With r²SCAN, we obtain for Sr$_{5}$Zn$_{4}$ (#12) an elastic stiffness constant C$_{44}$ of 14.2 GPa, an elastic stiffness constant C$_{55}$ of 12.7 GPa, an elastic stiffness constant C$_{66}$ of 14.5 GPa, an elastic stiffness constant C$_{15}$ of -0.8 GPa, an elastic stiffness constant C$_{25}$ of 0.7 GPa and an elastic stiffness constant C$_{35}$ of -4.4 GPa.

Calculations on Rh$_{2}$PdPt$_{6}$ (#12) with r²SCAN yield an elastic stiffness constant C$_{11}$ of 444 GPa, an elastic stiffness constant C$_{12}$ of 135 GPa, an elastic stiffness constant C$_{13}$ of 195 GPa, an elastic stiffness constant C$_{22}$ of 447 GPa, an elastic stiffness constant C$_{23}$ of 144 GPa and an elastic stiffness constant C$_{33}$ of 462 GPa.

With r2SCAN+rVV10, we obtain for C$_{4}$H$_{4}$O$_{5}$N (#2) an elastic stiffness constant C$_{11}$ of 32.6 GPa, an elastic stiffness constant C$_{12}$ of 23.3 GPa, an elastic stiffness constant C$_{13}$ of 3.5 GPa, an elastic stiffness constant C$_{22}$ of 26.0 GPa, an elastic stiffness constant C$_{23}$ of 17.9 GPa and an elastic stiffness constant C$_{33}$ of 95.3 GPa.

Calculations on FeGe4P4 (P1) with r²SCAN yield an elastic stiffness constant C$_{11}$ of 195 GPa, an elastic stiffness constant C$_{12}$ of 50.6 GPa, an elastic stiffness constant C$_{13}$ of 66.3 GPa, an elastic stiffness constant C$_{22}$ of 217 GPa, an elastic stiffness constant C$_{23}$ of 38.8 GPa and an elastic stiffness constant C$_{33}$ of 206 GPa.

Calculations on CaCuAl$_{6}$ (#123) with r²SCAN yield an elastic stiffness constant C$_{11}$ of 141 GPa, an elastic stiffness constant C$_{12}$ of 20.5 GPa, an elastic stiffness constant C$_{13}$ of 57.0 GPa, an elastic stiffness constant C$_{33}$ of 139 GPa, an elastic stiffness constant C$_{44}$ of 60.5 GPa and an elastic stiffness constant C$_{66}$ of 44.4 GPa.

Calculations on Ta$_{2}$PdSe$_{4}$S$_{2}$ (#12) with r2SCAN+rVV10 yield an elastic stiffness constant C$_{11}$ of 42.2 GPa, an elastic stiffness constant C$_{12}$ of 11.4 GPa, an elastic stiffness constant C$_{13}$ of 21.5 GPa, an elastic stiffness constant C$_{22}$ of 171 GPa, an elastic stiffness constant C$_{23}$ of 28.0 GPa and an elastic stiffness constant C$_{33}$ of 155 GPa.

Calculations on MgMn$_{2}$WO$_{6}$ (#14) with r2SCAN+U yield an elastic stiffness constant C$_{11}$ of 259 GPa, an elastic stiffness constant C$_{12}$ of 115 GPa, an elastic stiffness constant C$_{13}$ of 100 GPa, an elastic stiffness constant C$_{22}$ of 314 GPa, an elastic stiffness constant C$_{23}$ of 107 GPa and an elastic stiffness constant C$_{33}$ of 241 GPa.

Calculations on Mg$_{2}$Pd$_{3}$Ga (#164) with r²SCAN yield an elastic stiffness constant C$_{11}$ of 195 GPa, an elastic stiffness constant C$_{12}$ of 99.6 GPa, an elastic stiffness constant C$_{13}$ of 78.3 GPa, an elastic stiffness constant C$_{33}$ of 209 GPa, an elastic stiffness constant C$_{44}$ of 27.2 GPa and an elastic stiffness constant C$_{14}$ of -26.6 GPa.

With r2SCAN+U, we obtain for Al2CrF9 (P-3m1) an elastic stiffness constant C$_{11}$ of 223 GPa, an elastic stiffness constant C$_{12}$ of 69.2 GPa, an elastic stiffness constant C$_{13}$ of 102 GPa, an elastic stiffness constant C$_{33}$ of 194 GPa, an elastic stiffness constant C$_{44}$ of 111 GPa and an elastic stiffness constant C$_{14}$ of -45.7 GPa.

Calculations on PdSc$_{3}$O$_{6}$ (#148) with r²SCAN yield an elastic stiffness constant C$_{15}$ of 0.3 GPa.

With r2SCAN+rVV10, we obtain for CdC$_{2}$O$_{4}$·3H$_{2}$O (#2) an elastic stiffness constant C$_{24}$ of -3.7 GPa, an elastic stiffness constant C$_{25}$ of 6.4 GPa, an elastic stiffness constant C$_{26}$ of -2.8 GPa, an elastic stiffness constant C$_{34}$ of -2.1 GPa, an elastic stiffness constant C$_{35}$ of 7.5 GPa and an elastic stiffness constant C$_{36}$ of -4.3 GPa.

Calculations on SrCo2GeP (I4mm) with r²SCAN yield an elastic stiffness constant C$_{11}$ of 192 GPa, an elastic stiffness constant C$_{12}$ of 53.5 GPa, an elastic stiffness constant C$_{13}$ of 61.5 GPa, an elastic stiffness constant C$_{33}$ of 89.9 GPa, an elastic stiffness constant C$_{44}$ of 53.6 GPa and an elastic stiffness constant C$_{66}$ of 82.5 GPa.

Calculations on Ba$_{2}$Ge (#62) with r²SCAN yield an elastic stiffness constant C$_{11}$ of 32.9 GPa, an elastic stiffness constant C$_{12}$ of 14.6 GPa, an elastic stiffness constant C$_{13}$ of 18.3 GPa, an elastic stiffness constant C$_{22}$ of 41.1 GPa, an elastic stiffness constant C$_{23}$ of 16.2 GPa and an elastic stiffness constant C$_{33}$ of 42.6 GPa.

With r²SCAN, we obtain for Ba2CuGaS4 (P21/m) an elastic stiffness constant C$_{11}$ of 100 GPa, an elastic stiffness constant C$_{12}$ of 37.9 GPa, an elastic stiffness constant C$_{13}$ of 41.0 GPa, an elastic stiffness constant C$_{22}$ of 82.1 GPa, an elastic stiffness constant C$_{23}$ of 22.8 GPa and an elastic stiffness constant C$_{33}$ of 119 GPa.

Calculations on Cr$_{3}$Mn$_{3}$B$_{4}$ (#38) with r²SCAN yield an elastic stiffness constant C$_{44}$ of 194 GPa, an elastic stiffness constant C$_{55}$ of 223 GPa and an elastic stiffness constant C$_{66}$ of 241 GPa.

Calculations on C$_{7}$H$_{9}$ClN$_{4}$O$_{4}$S (#2) with r2SCAN+rVV10 yield an elastic stiffness constant C$_{11}$ of 17.1 GPa, an elastic stiffness constant C$_{12}$ of 12.1 GPa, an elastic stiffness constant C$_{13}$ of 14.0 GPa, an elastic stiffness constant C$_{22}$ of 44.7 GPa, an elastic stiffness constant C$_{23}$ of 18.1 GPa and an elastic stiffness constant C$_{33}$ of 25.4 GPa.

With r2SCAN+rVV10, we obtain for In$_{2}$Se$_{2}$S (#12) an elastic stiffness constant C$_{44}$ of 16.7 GPa, an elastic stiffness constant C$_{55}$ of 6.0 GPa, an elastic stiffness constant C$_{66}$ of 12.5 GPa, an elastic stiffness constant C$_{15}$ of -3.1 GPa, an elastic stiffness constant C$_{25}$ of -0.1 GPa and an elastic stiffness constant C$_{35}$ of -5.2 GPa.

With r²SCAN, we obtain for CuIrS$_{2}$ (#12) an elastic stiffness constant C$_{44}$ of 57.3 GPa, an elastic stiffness constant C$_{55}$ of 34.9 GPa, an elastic stiffness constant C$_{66}$ of 57.2 GPa, an elastic stiffness constant C$_{15}$ of 38.2 GPa, an elastic stiffness constant C$_{25}$ of 15.1 GPa and an elastic stiffness constant C$_{35}$ of 3.5 GPa.

Calculations on Ca$_{2}$FeRh$_{2}$ (#71) with r²SCAN yield an elastic stiffness constant C$_{44}$ of 24.7 GPa, an elastic stiffness constant C$_{55}$ of 30.0 GPa and an elastic stiffness constant C$_{66}$ of 43.7 GPa.

With r2SCAN+U, we obtain for Y$_{3}$MoO$_{6}$ (#148) an elastic stiffness constant C$_{11}$ of 258 GPa, an elastic stiffness constant C$_{12}$ of 105 GPa, an elastic stiffness constant C$_{13}$ of 129 GPa, an elastic stiffness constant C$_{33}$ of 198 GPa, an elastic stiffness constant C$_{44}$ of 59.8 GPa and an elastic stiffness constant C$_{14}$ of -0.4 GPa.

Calculations on SrBiO$_{3}$ (#148) with r²SCAN yield an elastic stiffness constant C$_{15}$ of 6.4 GPa.

Calculations on ZrNi$_{2}$ (#63) with r²SCAN yield an elastic stiffness constant C$_{44}$ of 17.6 GPa, an elastic stiffness constant C$_{55}$ of 110 GPa and an elastic stiffness constant C$_{66}$ of 61.0 GPa.

With r2SCAN+rVV10, we obtain for C$_{18}$H$_{18}$Bi$_{2}$Br$_{6}$S$_{4}$ (#2) an elastic stiffness constant C$_{11}$ of 24.7 GPa, an elastic stiffness constant C$_{12}$ of 7.6 GPa, an elastic stiffness constant C$_{13}$ of 11.2 GPa, an elastic stiffness constant C$_{22}$ of 15.2 GPa, an elastic stiffness constant C$_{23}$ of 9.5 GPa and an elastic stiffness constant C$_{33}$ of 21.7 GPa.

Calculations on CaLa$_{2}$CoBi (#123) with r2SCAN+rVV10 yield an elastic stiffness constant C$_{11}$ of 102 GPa, an elastic stiffness constant C$_{12}$ of 35.7 GPa, an elastic stiffness constant C$_{13}$ of 24.8 GPa, an elastic stiffness constant C$_{33}$ of 87.0 GPa, an elastic stiffness constant C$_{44}$ of 32.1 GPa and an elastic stiffness constant C$_{66}$ of 33.3 GPa.